Computed values

Task: estimate the DFT (PBEsol) result for Sr<sub>2</sub>Pt<sub>3</sub>Sn (space group R-3m, no. 166).
Answer: B<sub>0</sub> 110 GPa

Task: estimate the hybrid DFT (HSE06) result for TiNbMoCo (space group F-43m, no. 216).
Answer: formation energy -0.19 eV atom⁻¹